Calculated properties

## Al₂IrRh (space group P4/mmm, #123)
PBE results
formation energy: -0.98 eV/atom

## cesium hexachlorogermanate (space group Fm3̄m, #225)
LDA results
formation energy: -1.68 eV/atom
experiment: formation enthalpy -1451 kJ/mol (single crystal, 298 K)

## WSiC₂ (space group P3m1, #156)
PBE results
formation energy: 0.28 eV/atom

## VNbC₂ (space group P6̄m2, #187)
r²SCAN results
formation energy: -0.48 eV/atom

## palladium silicide (space group Fm3̄m, #225)
PBEsol results
formation energy: -0.66 eV/atom
experiment: Pd2Si (P-62m): formation enthalpy -240 kJ/mol (298 K)

## InCu₂Au (space group P3m1, #156)
PBEsol results
formation energy: 0.14 eV/atom

## A15 GaNb₃ (space group Pm3̄n, #223)
PBEsol results
formation energy: -0.21 eV/atom

## PbMgSe₂ (space group R3̄m, #166)
PET-MAD-S 1.6 (machine-learned potential) results
formation energy: -1.04 eV/atom

## ordered CdSe₀.₂₅S₀.₇₅ (space group P4̄3m, #215)
PBE+D3(BJ) results
remark: doubtful: it includes the strain energy of another functional's geometry
formation energy: -0.66 eV/atom

## L12 Pt3Ag (space group Pm-3m)
r²SCAN results
formation energy: 0.01 eV/atom

## Al₃Sr₂BaSi₃H₃ (space group R3, #146)
PET-OMAD-S (machine-learned potential) results
formation energy: -0.47 eV/atom

## BeCu2S2 (space group I4/mmm)
PBEsol results
formation energy: 0.21 eV/atom

## Ti₂CuRu (space group P4/mmm, #123)
PW91 results
formation energy: -0.39 eV/atom

## tetragonal cesium superoxide (space group I4/mmm, #139)
revPBE results
formation energy: -0.89 eV/atom
experiment: formation enthalpy -286.2 kJ/mol, or -0.9888 eV/atom (single crystal, 298 K)

## Mg₂CaP₂ (space group P3̄m1, #164)
PBEsol results
formation energy: -0.97 eV/atom

## 3R-calcium disilicide (space group R3̄m, #166)
PBEsol results
formation energy: -0.42 eV/atom
experiment: CaSi2 (C12, R-3m): formation enthalpy -151 kJ/mol, or -0.522 eV/atom (298 K)